amorphous indium gallium oxide with an atomic In:Ga ratio of 2:1, Ga atom (with a share of the trapped electrons; neighbours O at 1.84, 1.91 and 1.95 Å; nearest metal In at 2.92 Å; 2.02 Å from the defect) at an O vacancy (charge 0; the missing O was bonded to 1 In and 2 Ga; nearest metals Ga at 2.0 Å, In at 2.1 Å, Ga at 2.3 Å, In at 2.4 Å and In at 3.2 Å) by r²SCAN (remark: not checked against measurements; a learned potential made the glass; with the core hole its sign may differ) → initial-state Ga 1s core-level binding energy shift relative to the Ga average in the defect-free film 0.34 eV, initial-state gallium 1s core-electron binding energy minus that of the same atom without the defect 0.29 eV